First-principles data

When Hf₅Te₄ in I4/m is calculated with DFT (r2SCAN), the compression modulus is 83 GPa. We ran r2SCAN+rVV10 on Sr₂TeS in R3̄m and found that its ΔE_f is -2.22 eV/atom.